First-principles data

Na2PtSe2 (space group Cmc21), +2.4% uniaxial strain along [010] / PBEsol / energy relative to the unstrained cell 1.279 meV/atom / uniaxial stress, positive in tension 0.747 GPa
trigonal Cd2SrBa2 (space group P-3m1), in the unit cell of Ba2SrIn2 / PBEsol / density of states within about 0.2 eV of the Fermi level 1.209 states/eV per atom / Drude plasma energy (mean over directions) 2.849 eV / Drude plasma energy (in the basal plane) 2.679 eV / Drude plasma energy (along c) 3.163 eV / resistivity times mean free path, ρλ (mean over directions) 20.55 10⁻¹⁶ Ω m² / resistivity times mean free path, ρλ (in the basal plane) 22.80 10⁻¹⁶ Ω m²
rhombohedral InAl4CuO8 (space group R3m) / r2SCAN (remark: without LO-TO splitting) / top optical phonon 757 cm⁻¹
tetragonal SnSrK2S4 (space group I-42m), -4.5% biaxial strain in (001), no Poisson relaxation / DD-PBE0 / calculated smallest direct gap 4.038 eV
AuPbBi (space group F-43m) / HSE06 / lowest optical phonon at the zone centre (negative if imaginary) 59.65 cm⁻¹
orthorhombic Ag2GeTe2O (space group Cmc21) / MACE-MPA-0 (machine-learned potential) / bulk modulus 25 GPa
rhombohedral PtSnTiS6 (space group R3) / LDA / calculated band gap 0.4 eV
orthorhombic In2ZnBaGe (space group Imm2) / HSE06 / calculated band gap 0.0 eV
rhombohedral InBi3S6 (space group R3m) / PET-MAD-S 1.6+D3(BJ) (machine-learned potential) / energy of formation -0.6 eV per atom
orthorhombic In2ScAlN4 (space group Cmmm) / HSE06 / calculated smallest direct gap 2.223 eV
tetragonal Cd4Cl3FAt4 (space group I-42m) / PET-MAD-S 1.6+D3(BJ) (machine-learned potential) / volume 28 Å³ per atom
tetragonal GaAlFe6Si4 (space group I4/mmm), +3% [001] uniaxial strain / HSEsol / volume 10 Å³ per atom
CaY3Pt4Zn2 (space group C2) / PET-OMAD-S (machine-learned potential) / shear modulus (Hill average) 37.09 GPa / Young's modulus (Hill average) 99.84 GPa / Poisson's ratio (Hill average) 0.346 / longitudinal speed of sound in a polycrystal 3.954 km/s / transverse speed of sound in a polycrystal 1.918 km/s / elastic Debye temperature 236.2 K
rhombohedral Be2CsBO3F2 (space group R32) / PBEsol / lowest optical phonon at the zone centre (negative if imaginary) 68.30 cm⁻¹ / mean lattice thermal conductivity at 300 K 3.259 W/(m K) / lattice thermal conductivity across the c axis at 300 K 4.321 W/(m K) / lattice thermal conductivity along the c axis at 300 K 1.136 W/(m K) / mean lattice thermal conductivity at 300 K with a single isotope of each element 3.279 W/(m K)
rhombohedral PbIn2Br6 (space group R3) / r2SCAN+rVV10 (remark: doubtful: it includes the strain energy of another functional's geometry) / energy of formation -1.1 eV per atom
tetragonal Ga3La2Mg (space group P4/mmm) / PET-OMat-S (machine-learned potential) / shear modulus (Hill average) 25.63 GPa / Young's modulus (Hill average) 65.67 GPa / elastic constant C11 63.11 GPa / elastic constant C12 39.92 GPa / elastic constant C13 39.79 GPa / elastic constant C33 90.81 GPa